Formula, Space group, Functional, Result
KTl2SbBr6, R3, r2SCAN+SOC, valence spin splitting 7 meV; valence spin splitting coefficient α 0.09 eV Å; conduction spin splitting 14 meV; conduction spin splitting coefficient α 0.16 eV Å
CaLa2ThN4, No. 139, r2SCAN+SOC, valence spin splitting 0.00 meV; valence spin splitting coefficient α 0.00 eV Å; conduction spin splitting 0.00 meV; conduction spin splitting coefficient α 0.00 eV Å
ZnAl2Cl8, No. 12, r2SCAN+SOC, valence spin splitting 0.00 meV; valence spin splitting coefficient α 0.00 eV Å; conduction spin splitting 0.00 meV; conduction spin splitting coefficient α 0.00 eV Å
C16H15N3O3S, No. 2, r2SCAN+SOC, valence spin splitting 0.00 meV; valence spin splitting coefficient α 0.00 eV Å; conduction spin splitting 0.00 meV; conduction spin splitting coefficient α 0.00 eV Å
Bi24O33(AsO4)2, No. 16, r2SCAN+SOC, valence spin splitting 0.00 meV; conduction spin splitting 100 meV; conduction spin splitting coefficient α 0.55 eV Å
LiOH·H2O, No. 12, r2SCAN+SOC, valence spin splitting 0.00 meV; valence spin splitting coefficient α 0.00 eV Å; conduction spin splitting 0.00 meV; conduction spin splitting coefficient α 0.00 eV Å
Sr3TeO6, P21/c, r2SCAN+SOC, valence spin splitting 0.00 meV; valence spin splitting coefficient α 0.00 eV Å; conduction spin splitting 0.00 meV; conduction spin splitting coefficient α 0.00 eV Å
In(IO3)2(OH)·H2O, No. 2, r2SCAN+SOC, valence spin splitting 0.00 meV; valence spin splitting coefficient α 0.00 eV Å; conduction spin splitting 0.00 meV; conduction spin splitting coefficient α 0.00 eV Å
Ca2GeB2O7, No. 113, r2SCAN+SOC, valence spin splitting 0.00 meV; conduction spin splitting 0.00 meV
Ag3BrCl2, No. 9, r2SCAN+SOC, valence spin splitting 14 meV; conduction spin splitting 0.00 meV
C15H14FeO4, No. 9, r2SCAN+SOC, valence spin splitting 1 meV; conduction spin splitting 2 meV
Rb2TiBr2Cl4, No. 139, r2SCAN+SOC, valence spin splitting 0.00 meV; valence spin splitting coefficient α 0.00 eV Å; conduction spin splitting 0.00 meV; conduction spin splitting coefficient α 0.00 eV Å